Simulation summary

crystal	symmetry	case	theory	remark	result	experiment
In4Al2P3Sb3	P3m1	-	HSE06 hybrid DFT	-	calculated band gap 0.2 eV	-
LuPtGe3	#107	-	r2SCAN meta-GGA	-	average volume per atom 19 A^3/atom	-
Fe6AlGaSi4	#139	-	r2SCAN meta-GGA	-	formation enthalpy -0.2 eV/atom	-
tetragonal YNbO4	I41/a	+0.8% biaxial strain in the (001) plane	r2SCAN meta-GGA	without LO-TO splitting	highest phonon wavenumber at q = 0 (without LO–TO splitting) 795 cm⁻¹	unstrained YNbO4 (M fergusonite (monoclinic), C2/c): highest zone-centre phonon = 832 cm⁻¹ (Raman-active modes only, Raman spectroscopy)
MnFe3	#221	-	DFT (PBEsol)	doubtful	longitudinal wave speed cL in a polycrystal 7.775 km s⁻¹; transverse elastic wave velocity in the polycrystal 4.410 km s⁻¹; Debye temperature from elastic constants 678.3 K	-
YHfIrZn	#216	-	DFT (PBEsol)	-	single-crystal elastic constant C44 12.31 GPa; Drude ħω_p (rms average over x, y and z) 3.844 eV; ρ0λ averaged over transport directions 13.52 10⁻¹⁶ Ω m²; Poisson's ratio from the Hill-averaged bulk and shear moduli 0.426; longitudinal wave speed cL in a polycrystal 3.720 km s⁻¹; transverse elastic wave velocity in the polycrystal 1.335 km s⁻¹	-
MgCdSe2	#122	-	DFT (PBEsol)	-	formation enthalpy -0.9 eV/atom	-
monoclinic hafnium molybdate	#15	+3% uniaxial strain along [100], other dimensions held	r2SCAN meta-GGA	without LO-TO splitting	highest phonon wavenumber at q = 0 (without LO–TO splitting) 1020 cm⁻¹	-
Ti3In	#139	-	vdW-DF3-opt1	-	electronic density of states near the Fermi level (within about 0.2 eV) 0.961 states/eV per atom; Fermi-surface average of vF 2.412 10⁵ m/s; structural energy difference relative to the Pm-3m form -2.52 meV per atom	-
LuCu4In	F-43m	+1.2% biaxial strain in the (001) plane	r2SCAN+SOC	-	average volume per atom 15 A^3/atom	-
Ti2TaW5	C2/m	-	RPA@r2SCAN	doubtful: it includes the strain energy of another functional's geometry	formation enthalpy 0.0 eV/atom	-
CaLuZn4	F-43m	-	PET-OMat-S (machine-learned potential)	-	Hill shear modulus 29.59 GPa; Young's modulus E in the Hill approximation 75.98 GPa; single-crystal elastic constant C11 91.72 GPa; single-crystal elastic constant C12 42.04 GPa; single-crystal elastic constant C44 33.26 GPa; Poisson's ratio from the Hill-averaged bulk and shear moduli 0.284	-
GeSiC2	#160	+2.4% shear strain between [1-100] and [0001]	GFN1-xTB (tight binding)	-	strain-induced change in total energy 1.894 meV per atom; σ_shear 2.054 GPa	-
InAlSb2	#156	-	r2SCAN meta-GGA	-	frequency of the highest optical mode at Γ in the computed cell 308.0 cm⁻¹	-
BaSr2Mg	#99	-	PET-OMAD-S (machine-learned potential)	-	average volume per atom 46 A^3/atom	-
Pb2CdO2ICl	Cm	-	DFT-LDA	-	incompressibility 30 GPa	-